Relaxed structures from a DFT study of these cases:
- an O vacancy with added N near the interface of amorphous ZrO2 on amorphous Al2O3
- an O vacancy near the interface of amorphous ZrO2 on amorphous Al2O3

They can include metastable forms and reference structures, such as a clean host or a free molecule. Learned potentials proposed many of the starting structures, and made any amorphous part.

A periodic cell (Al52NO157Zr40, charge +3, net moment 2 μB), relaxed in r2SCAN:
250
Lattice="11 0 0 0 11 0 0 0 23.5601" pbc="T T T"
Al 3.485 7.059 0
O 0.724 4.483 0.185
Zr 0.037 6.524 0.231
Zr 4.621 2.204 0.408
Zr 1.1 9.426 0.365
O 2.31 0.102 0.535
O 3.826 5.332 0.523
O 7.043 7.189 0.54
O 9.596 3.085 0.553
Zr 8.123 1.763 0.802
Zr 8.022 8.855 1.03
O 10.049 8.234 1.059
Zr 4.5 9.949 1.067
O 8.597 10.892 1.397
O 1.505 7.557 1.518
O 4.363 7.681 1.455
O 0.859 1.904 1.633
O 7.454 4.942 1.594
O 6.316 9.759 1.76
Zr 5.399 5.706 1.922
O 4.344 0.988 1.963
O 5.017 3.59 2.012
Zr 0.038 3.738 2.191
O 10.237 5.802 2.15
O 0.695 9.877 2.353
O 6.98 1.554 2.57
Zr 2.074 0.522 2.696
O 3.301 9.758 2.735
Zr 10.715 8.04 3.046
O 8.525 8.889 3.099
O 1.607 4.18 3.241
Zr 2.991 7.807 3.238
Zr 8.361 5.333 3.375
O 3.944 6.044 3.417
O 6.667 6.674 3.393
Zr 7.551 10.747 3.429
Zr 5.25 2.288 3.551
O 9.53 3.591 3.588
O 9.175 0.777 4.116
O 3.398 1.399 4.08
O 1.323 7.013 4.085
O 6.98 3.889 4.151
O 1.02 0.797 4.407
O 9.454 6.959 4.398
O 6.088 9.574 4.404
O 4.411 3.759 4.677
Zr 2.701 4.887 4.727
Zr 7.512 7.943 4.848
O 10.958 8.961 4.94
Zr 8.451 2.489 5.023
O 6.6 1.397 5.18
O 3.556 8.361 5.349
Zr 10.491 10.85 5.452
O 8.491 9.772 5.56
O 7.586 5.97 5.651
Zr 2.464 1.397 5.84
Zr 5.892 4.712 5.835
O 1.934 3.331 5.97
Zr 10.95 7.117 6.071
Zr 4.978 9.687 6.118
O 4.221 5.865 6.229
O 10.061 1.963 6.271
O 10.208 5.128 6.272
O 1.668 5.859 6.334
O 4.273 0.594 6.436
O 7.594 3.461 6.671
O 6.587 8.414 6.655
O 1.407 10.935 6.736
O 4.962 3.325 7.123
Zr 3.117 7.299 7.09
Zr 6.055 1.645 7.427
Zr 0.651 4.149 7.382
O 1.228 8.173 7.364
Zr 8.464 5.271 7.485
Zr 7.98 9.755 7.54
O 10.081 10.415 7.479
O 9.43 7.389 7.563
O 7.985 0.857 7.744
O 6.362 5.467 7.875
O 3.883 8.984 7.929
O 5.979 10.52 7.909
Zr 9.829 1.554 8.322
O 0.946 2.292 8.387
O 9.756 3.763 8.416
Zr 0.922 9.956 8.428
O 0.641 5.729 8.716
O 2.949 4.038 8.86
Zr 5.023 4.414 8.856
O 4.383 1.447 9.098
O 6.44 2.85 9.22
O 3.807 6.455 9.327
O 8.542 5.766 9.486
O 8.565 9.223 9.457
Zr 4.428 10.285 9.453
O 2.396 10.911 9.481
O 10.782 0.24 9.699
Zr 2.445 2.061 9.799
Zr 9.651 7.41 9.799
Zr 1.982 5.552 10.095
O 0.561 8.45 10.094
O 9.094 2.098 10.163
O 5.825 8.622 10.174
Zr 9.316 4.103 10.557
O 5.937 0.044 10.731
Zr 5.676 2.02 10.925
O 1.699 3.793 10.885
O 5.122 4.26 11.007
Zr 4.545 7.405 11.014
O 10.597 5.875 11.119
O 3.471 9.148 11.095
Zr 7.458 9.664 11.133
Zr 10.27 0.974 11.504
O 3.753 1.837 11.511
O 8.567 7.793 11.538
O 1.318 1.488 11.755
O 7.832 4.293 11.796
O 2.587 6.76 11.758
Zr 1.476 8.93 11.844
O 8.287 0.353 11.955
O 10.338 3.098 12.114
Al 6.238 4.793 12.245
O 6.077 6.571 12.217
O 10.932 10.113 12.347
Al 1.037 3.369 12.412
Al 10.614 6.21 12.846
Al 2.749 1.295 12.903
O 6.415 2.122 12.874
Al 7.561 7.299 13.001
O 7.072 9.055 13.068
O 0.691 7.587 13.243
O 0.924 5.027 13.295
Al 8.091 1.364 13.466
O 2.091 10.448 13.457
N 3.89 5.299 13.622
O 8.964 6.093 13.567
Al 2.192 6.609 13.641
O 2.187 2.894 13.68
O 4.194 0.632 13.803
O 9.907 0.91 13.764
O 6.549 4.544 14.022
O 3.421 8.024 14.048
Al 0.29 10.713 14.111
Al 5.61 1.473 14.32
Al 8.306 4.539 14.262
O 8.637 2.841 14.392
Al 3.573 10.016 14.45
O 7.034 0.438 14.637
O 4.458 5.562 14.735
Al 6.875 9.668 14.711
O 6.737 7.25 14.827
Al 1.567 4.112 14.955
Al 10.233 2.153 15.101
Al 4.883 7.613 15.085
O 5.178 9.414 15.132
O 0.843 1.165 15.182
O 2.02 5.861 15.322
O 10.719 9.663 15.405
O 10.823 3.872 15.467
Al 5.606 4.344 15.473
O 5.287 2.615 15.674
O 8.145 9.159 15.822
O 8.351 5.161 15.986
O 3.147 10.804 16.012
Al 8.128 7.316 16.069
O 2.401 3.184 16.245
Al 2.187 1.331 16.28
O 9.918 7.064 16.306
O 9.563 1.226 16.451
Al 10.212 5.202 16.627
Al 9.246 10.409 16.56
O 4.321 7.223 16.704
Al 10.998 8.448 16.68
Al 2.252 6.271 17.046
O 5.84 4.845 17.13
O 1.586 7.939 17.36
Al 4.175 10.376 17.417
Al 5.517 2.302 17.502
O 7.232 2.844 17.616
Al 7.638 4.687 17.605
O 0.667 5.545 17.563
O 7.318 7.07 17.641
O 5.337 0.631 17.813
Al 8.52 1.661 17.773
O 10.281 9.67 17.821
O 7.969 10.997 17.788
Al 5.564 7.538 17.925
O 2.505 1.503 17.985
Al 2.518 3.362 18.035
O 9.514 4.389 18.111
O 3.147 5.17 18.135
O 5.418 9.257 18.063
O 2.816 10.067 18.5
O 4.365 3.133 18.62
Al 4.846 4.94 18.698
Al 6.702 10.308 18.786
Al 2.013 8.622 18.951
O 1.086 3.539 19.111
Al 0.1 5.064 19.243
O 9.153 2.032 19.343
O 7.577 5.119 19.337
O 5.272 6.567 19.331
Al 10.605 10.364 19.429
Al 7.959 6.99 19.452
Al 2.557 0.513 19.556
O 7.518 8.87 19.58
O 9.692 6.855 19.657
O 0.742 0.651 19.75
Al 8.769 3.81 19.818
O 0.58 8.978 19.896
O 1.06 6.231 20.239
O 2.982 7.906 20.207
O 6.637 0.398 20.283
Al 0.845 2.339 20.398
O 2.618 2.028 20.517
O 5.252 4.423 20.477
O 9.361 10.731 20.579
Al 8.211 1.228 20.707
Al 3.877 3.205 20.662
Al 10.928 7.537 20.665
O 10.228 4.194 20.756
O 3.662 10.647 20.805
O 7.746 2.977 21.009
Al 5.738 6.072 21.149
Al 2.637 6.301 21.057
O 7.239 7.019 21.155
Al 7.194 8.764 21.318
O 2.89 4.527 21.383
Al 3.907 8.886 21.396
Al 5.226 0.27 21.455
O 4.992 2.207 21.624
O 5.597 9.364 21.671
Al 6.332 3.437 21.845
O 4.335 6.921 21.914
O 0.375 2.391 22.128
Al 9.481 10.602 22.336
O 0.074 8.039 22.361
O 8.441 1.004 22.485
O 6.427 5.058 22.536
Al 10.32 3.837 22.597
O 8.342 9.268 22.57
O 1.986 6.37 22.776
O 9.418 5.491 22.963
O 3.121 8.856 23.089
O 0.042 10.911 23.051
O 5.107 0.312 23.233
Al 2.479 4.517 23.163
O 2.738 2.74 23.437
Al 1.246 1.492 23.461
O 6.559 2.691 23.499
Al 7.741 5.678 23.523

A periodic cell (Al52NO157Zr40, charge +1), relaxed in r2SCAN:
250
Lattice="11 0 0 0 11 0 0 0 23.5601" pbc="T T T"
Al 3.307 7.095 0.103
O 0.721 4.478 0.183
Zr 0.036 6.526 0.204
Zr 4.637 2.213 0.405
Zr 1.113 9.424 0.374
O 9.606 3.087 0.545
O 7.101 7.225 0.532
O 2.316 0.11 0.559
O 3.747 5.368 0.563
Zr 8.141 1.759 0.801
O 10.135 8.258 1.083
Zr 8.072 8.882 1.059
Zr 4.53 9.945 1.068
O 1.699 7.515 1.353
O 4.399 7.711 1.449
O 8.642 10.9 1.397
O 0.864 1.909 1.647
O 7.457 4.967 1.597
O 6.353 9.779 1.76
Zr 5.383 5.735 1.899
O 4.363 1.007 1.966
O 5.029 3.612 1.986
O 10.264 5.838 2.149
Zr 0.044 3.753 2.192
O 0.79 9.797 2.39
O 6.981 1.557 2.538
Zr 2.102 0.528 2.71
O 3.377 9.795 2.76
Zr 10.71 8.011 3.099
O 8.546 8.895 3.12
O 1.604 4.2 3.241
Zr 3.036 7.846 3.263
Zr 8.339 5.337 3.395
O 3.967 6.073 3.423
O 6.668 6.686 3.392
Zr 5.257 2.313 3.548
Zr 7.534 10.771 3.465
O 9.53 3.599 3.583
O 1.356 7.022 3.998
O 9.19 0.768 4.112
O 3.377 1.466 4.072
O 6.978 3.888 4.145
O 1.027 0.762 4.41
O 9.457 6.942 4.423
O 6.085 9.56 4.416
O 4.412 3.8 4.647
Zr 2.692 4.916 4.734
Zr 7.508 7.952 4.874
Zr 8.456 2.481 5.027
O 10.953 8.932 4.981
O 6.625 1.367 5.096
O 3.551 8.361 5.372
Zr 10.487 10.838 5.484
O 8.486 9.774 5.572
O 7.586 5.969 5.651
Zr 5.889 4.724 5.836
Zr 2.445 1.404 5.852
O 1.914 3.348 5.955
Zr 4.963 9.698 6.15
Zr 10.915 7.111 6.162
O 10.044 1.942 6.277
O 10.21 5.111 6.316
O 1.663 5.895 6.321
O 4.211 5.869 6.269
O 4.261 0.604 6.393
O 7.586 3.459 6.657
O 6.584 8.417 6.673
O 1.385 10.941 6.748
O 4.937 3.332 7.081
Zr 3.111 7.31 7.154
Zr 0.683 4.145 7.441
O 1.229 8.191 7.401
Zr 6.025 1.673 7.503
Zr 8.457 5.256 7.521
O 10.065 10.406 7.501
O 9.409 7.374 7.574
Zr 7.958 9.776 7.567
O 7.967 0.872 7.73
O 6.351 5.465 7.862
O 5.954 10.533 7.909
O 3.877 9.019 7.951
Zr 9.805 1.572 8.347
O 0.93 2.268 8.384
O 9.734 3.754 8.475
Zr 0.913 9.97 8.48
O 2.813 4.103 8.719
O 0.593 5.797 8.688
Zr 4.929 4.47 8.813
O 4.363 1.512 9.043
O 6.433 2.917 9.165
O 3.781 6.484 9.329
O 8.501 5.771 9.519
O 8.502 9.193 9.458
Zr 4.435 10.305 9.534
O 2.398 10.94 9.48
O 10.744 0.248 9.709
Zr 2.477 2.074 9.797
Zr 9.659 7.396 9.86
Zr 1.924 5.564 10.082
O 0.527 8.485 10.116
O 8.985 2.048 10.173
O 5.738 8.692 10.275
O 6.033 0.182 10.612
Zr 9.056 4.05 10.63
O 1.764 3.788 10.884
O 4.901 4.278 10.893
Zr 5.774 2.182 10.974
O 10.577 5.838 11.116
Zr 7.414 9.685 11.15
Zr 4.486 7.379 11.153
O 3.43 9.176 11.153
Zr 10.241 0.957 11.521
O 3.805 1.762 11.491
O 7.362 4.04 11.599
O 2.478 6.82 11.642
O 8.668 7.862 11.596
O 1.314 1.479 11.706
Zr 1.457 8.883 11.926
O 8.296 0.32 12.024
O 10.295 3.096 12.056
O 6.236 6.601 12.052
Al 1.028 3.313 12.373
Al 5.794 4.89 12.387
O 10.915 10.11 12.378
Al 2.769 1.248 12.87
O 6.409 2.022 12.936
Al 10.673 6.132 12.855
Al 7.602 7.284 12.977
O 7.027 9.057 13.057
O 0.947 4.929 13.27
N 4.073 5.442 13.265
O 0.758 7.487 13.281
Al 8.075 1.33 13.53
O 8.968 5.947 13.466
O 2.069 10.466 13.471
Al 2.423 6.442 13.563
O 2.142 2.787 13.671
O 4.208 0.568 13.795
O 9.93 0.938 13.78
O 6.535 4.518 14.035
O 3.435 8.106 13.979
Al 0.294 10.73 14.13
Al 8.248 4.522 14.326
Al 5.594 1.424 14.369
O 8.637 2.834 14.417
Al 3.572 9.973 14.442
O 7.03 0.387 14.71
O 4.538 5.79 14.705
Al 6.865 9.592 14.739
O 6.845 7.298 14.797
Al 1.611 4.082 14.908
Al 10.246 2.16 15.126
Al 4.834 7.538 15.071
O 5.173 9.365 15.225
O 0.819 1.14 15.259
O 2.074 5.811 15.288
Al 5.419 4.43 15.387
O 10.71 9.659 15.399
O 10.857 3.86 15.478
O 5.234 2.642 15.652
O 8.162 9.167 15.866
O 8.388 5.172 16.009
O 3.148 10.793 16
Al 8.149 7.333 16.09
O 2.435 3.168 16.229
Al 2.209 1.32 16.278
O 9.937 7.063 16.307
O 9.541 1.226 16.458
Al 10.25 5.196 16.621
Al 9.258 10.411 16.57
Al 0.018 8.447 16.659
O 4.256 7.266 16.755
Al 2.321 6.275 16.992
O 5.817 4.828 17.097
O 1.595 7.932 17.337
Al 5.509 2.324 17.45
Al 4.224 10.347 17.361
O 0.718 5.534 17.542
O 7.233 2.838 17.601
Al 7.613 4.668 17.566
O 7.295 7.09 17.643
O 5.348 0.644 17.748
Al 8.506 1.652 17.781
O 10.312 9.671 17.817
O 7.998 10.981 17.837
Al 5.54 7.548 17.935
O 2.526 1.507 17.985
Al 2.539 3.365 18.013
O 9.566 4.39 18.124
O 3.172 5.158 18.127
O 5.442 9.264 18.114
O 2.858 10.058 18.471
O 4.386 3.127 18.642
Al 4.872 4.938 18.689
Al 6.735 10.288 18.821
Al 2.043 8.616 18.919
O 1.125 3.521 19.12
Al 0.141 5.036 19.209
O 9.148 2.044 19.343
O 7.584 5.111 19.294
O 5.278 6.564 19.345
Al 10.633 10.357 19.422
Al 2.598 0.495 19.533
Al 7.939 6.98 19.453
O 7.53 8.857 19.629
O 0.776 0.638 19.745
O 9.668 6.888 19.669
Al 8.793 3.828 19.801
O 0.614 8.974 19.883
O 1.071 6.232 20.196
O 3.004 7.898 20.184
O 6.65 0.403 20.292
Al 0.896 2.316 20.401
O 2.658 1.996 20.528
O 5.287 4.425 20.488
Al 3.911 3.191 20.632
Al 10.94 7.534 20.639
O 9.39 10.743 20.572
Al 8.225 1.243 20.709
O 10.247 4.207 20.753
O 3.694 10.621 20.794
O 7.779 3.007 21.027
Al 2.648 6.294 21.031
Al 5.696 6.079 21.191
O 7.226 6.982 21.174
O 2.919 4.512 21.362
Al 7.208 8.728 21.362
Al 3.923 8.851 21.407
Al 5.238 0.258 21.459
O 5.016 2.205 21.621
O 5.614 9.348 21.707
Al 6.346 3.45 21.847
O 4.293 6.928 21.948
O 0.396 2.389 22.123
O 0.058 8.04 22.342
Al 9.504 10.603 22.324
O 8.455 0.999 22.479
Al 10.326 3.833 22.584
O 6.381 5.063 22.592
O 8.375 9.266 22.582
O 1.935 6.333 22.702
O 9.414 5.488 22.959
Al 2.474 4.517 23.141
O 3.101 8.882 23.077
O 0.057 10.918 23.055
O 5.114 0.316 23.235
O 2.747 2.742 23.438
Al 1.256 1.497 23.475
O 6.579 2.686 23.493
Al 7.739 5.691 23.525

A periodic cell (Al52NO157Zr40, charge +4, net moment 1 μB), relaxed in r2SCAN:
250
Lattice="11 0 0 0 11 0 0 0 23.5601" pbc="T T T"
Al 3.314 7.081 0.078
O 0.697 4.471 0.166
Zr 0.02 6.521 0.172
Zr 1.123 9.415 0.345
Zr 4.609 2.176 0.364
O 9.594 3.083 0.53
O 7.081 7.274 0.468
O 2.321 0.102 0.564
O 3.73 5.354 0.568
Zr 8.139 1.754 0.79
O 10.138 8.258 1.069
Zr 8.077 8.89 1.075
Zr 4.552 9.924 1.06
O 1.683 7.519 1.375
O 4.404 7.694 1.426
O 7.461 5.001 1.5
O 8.651 10.914 1.467
O 0.844 1.872 1.655
Zr 5.384 5.708 1.828
O 6.367 9.786 1.782
O 4.393 0.987 1.95
O 5.032 3.591 1.963
Zr 0.046 3.722 2.136
O 10.253 5.844 2.129
O 0.787 9.796 2.397
O 7.046 1.579 2.604
Zr 2.103 0.492 2.701
O 3.384 9.77 2.75
Zr 10.73 8.016 3.057
O 8.588 8.916 3.133
O 1.617 4.175 3.183
Zr 3.029 7.817 3.195
Zr 8.365 5.352 3.253
O 6.721 6.696 3.344
O 3.987 6.046 3.389
Zr 5.268 2.29 3.488
O 9.542 3.606 3.543
Zr 7.606 10.781 3.471
O 1.344 7.033 3.994
O 3.423 1.388 4.069
O 7.016 3.936 4.133
O 9.219 0.816 4.235
O 9.433 6.948 4.404
O 6.129 9.577 4.419
O 1.062 0.739 4.453
O 4.434 3.746 4.629
Zr 2.715 4.883 4.646
Zr 7.51 7.937 4.837
Zr 8.466 2.57 5.022
O 10.962 8.934 4.998
O 6.642 1.42 5.17
O 3.578 8.311 5.336
Zr 10.534 10.809 5.487
O 8.519 9.777 5.598
O 7.449 6.049 5.748
Zr 2.528 1.364 5.842
Zr 5.87 4.681 5.816
O 1.96 3.295 5.882
Zr 10.864 7.09 6.096
Zr 4.993 9.622 6.121
O 9.986 5.145 6.21
O 1.552 5.793 6.216
O 4.161 5.784 6.208
O 10.135 2.21 6.338
O 4.341 0.545 6.4
O 7.505 3.478 6.664
O 6.607 8.429 6.684
O 1.517 10.878 6.794
Zr 0.426 3.982 7.048
O 4.885 3.245 7.104
Zr 3.083 7.225 7.054
Zr 6.081 1.598 7.33
O 1.2 8.067 7.402
Zr 8.346 5.341 7.541
O 10.131 10.459 7.514
O 9.387 7.489 7.597
Zr 8.014 9.741 7.562
O 8.052 0.884 7.72
O 3.868 8.912 7.907
O 6.016 10.535 7.938
O 6.301 5.412 7.975
O 0.919 2.3 8.249
Zr 9.823 1.618 8.396
O 9.557 3.744 8.42
Zr 0.944 9.854 8.414
O 0.548 5.477 8.537
Zr 4.962 4.266 8.844
O 3.744 6.277 9.117
O 4.147 1.302 9.153
O 6.308 2.628 9.207
O 2.933 3.754 9.239
Zr 4.411 10.227 9.431
O 8.599 5.858 9.53
O 8.641 9.421 9.554
O 10.987 0.338 9.675
O 2.354 10.684 9.652
Zr 2.157 1.792 9.812
Zr 1.854 5.309 9.907
Zr 9.631 7.562 9.927
O 5.932 8.576 9.966
O 0.582 8.468 10.163
O 9.459 2.226 10.43
Zr 9.594 4.288 10.467
O 0.739 3.741 10.703
Zr 4.741 7.269 10.716
Zr 5.435 1.985 10.938
O 5.341 4.262 10.936
O 5.754 10.993 10.859
O 3.622 8.951 11.054
O 10.643 6.098 11.178
Zr 7.354 9.69 11.163
O 2.613 6.762 11.419
Zr 10.269 0.653 11.515
O 3.483 1.961 11.524
O 8.509 7.912 11.577
O 8.245 0.375 11.892
O 1.1 1.625 11.933
O 8.186 4.38 11.884
O 2.804 4.659 11.921
Zr 1.625 8.825 11.926
Al 6.491 4.789 12.146
O 6.18 6.582 12.062
Al 1.307 3.464 12.37
N 2.853 5.846 12.431
O 10.973 9.938 12.415
O 6.388 2.219 12.773
Al 2.69 1.316 13.017
Al 10.694 6.208 12.965
Al 7.535 7.368 13.073
O 6.974 9.128 13.101
O 0.417 4.629 13.347
O 1.011 7.403 13.322
Al 8.057 1.466 13.367
O 2.112 10.525 13.388
O 9 6.259 13.625
O 9.921 0.947 13.667
O 4.22 0.7 13.79
O 2.233 2.907 13.776
O 6.561 4.692 13.933
O 3.451 8.275 14.09
Al 0.311 10.725 14.147
O 8.706 2.925 14.236
Al 8.315 4.637 14.22
Al 2.648 6.68 14.168
Al 5.589 1.645 14.307
Al 3.603 10.092 14.459
O 7.023 0.58 14.568
O 4.32 5.977 14.655
Al 6.851 9.818 14.742
O 6.764 7.3 14.836
Al 1.435 3.991 15.038
Al 10.174 2.157 15.103
O 0.79 1.175 15.2
Al 4.94 7.645 15.156
Al 5.371 4.714 15.269
O 5.195 9.534 15.29
O 1.861 5.733 15.419
O 10.726 9.651 15.39
O 5.189 2.926 15.462
O 10.759 3.781 15.665
O 8.143 9.222 15.785
O 8.338 5.19 15.972
O 2.997 10.751 15.973
Al 8.127 7.366 16.086
Al 2.141 1.289 16.336
O 2.345 3.141 16.312
O 9.904 7.082 16.343
O 9.421 1.21 16.383
Al 9.229 10.414 16.569
Al 10.125 5.177 16.688
Al 10.992 8.454 16.682
O 4.372 7.492 16.813
O 5.768 4.922 17.047
O 5.186 0.798 17.223
Al 5.401 2.467 17.25
Al 2.072 6.183 17.155
Al 4.29 10.326 17.234
O 1.568 7.902 17.34
O 7.145 2.853 17.5
Al 7.55 4.65 17.528
Al 8.385 1.643 17.734
O 0.543 5.521 17.666
O 7.332 7.17 17.677
O 10.293 9.698 17.805
O 7.963 10.944 17.839
O 2.422 1.48 18.033
Al 5.602 7.672 18.022
Al 2.485 3.325 18.085
O 9.42 4.336 18.118
O 3.104 5.199 18.178
O 5.535 9.411 18.217
O 2.941 10.042 18.433
O 4.339 3.165 18.578
Al 4.841 4.995 18.657
Al 2.09 8.627 18.893
Al 6.923 10.162 18.978
O 1.066 3.524 19.183
O 9.036 2.021 19.298
Al 0.03 5.032 19.33
O 7.496 5.094 19.276
O 5.295 6.607 19.375
Al 10.64 10.348 19.422
Al 2.62 0.452 19.529
Al 7.961 6.895 19.49
O 9.696 6.764 19.696
O 0.797 0.584 19.811
Al 8.704 3.791 19.774
O 7.627 8.745 19.76
O 0.612 8.938 19.82
O 2.988 7.875 20.183
O 6.651 0.379 20.292
O 1.056 6.19 20.256
Al 0.927 2.27 20.418
O 2.686 1.978 20.507
O 5.265 4.417 20.454
Al 3.916 3.191 20.613
Al 10.957 7.525 20.628
O 9.376 10.737 20.55
Al 8.208 1.243 20.716
O 10.137 4.186 20.758
O 3.691 10.586 20.804
Al 2.639 6.272 21.036
O 7.748 2.991 21.052
Al 5.662 6.046 21.182
O 7.262 6.865 21.27
Al 5.238 0.22 21.445
O 2.921 4.495 21.377
Al 3.922 8.824 21.399
Al 7.217 8.614 21.482
O 5.002 2.189 21.62
O 5.626 9.299 21.702
Al 6.316 3.428 21.864
O 4.28 6.915 21.952
O 0.386 2.388 22.117
O 0.071 8.063 22.326
Al 9.521 10.591 22.298
O 8.463 0.976 22.486
Al 10.294 3.823 22.559
O 6.278 5.03 22.627
O 8.402 9.262 22.615
O 1.928 6.326 22.718
O 9.405 5.503 22.938
Al 2.457 4.5 23.139
O 3.095 8.869 23.075
O 0.062 10.918 23.053
O 5.114 0.283 23.217
O 2.717 2.727 23.449
Al 7.701 5.758 23.388
Al 1.237 1.48 23.469
O 6.561 2.649 23.507
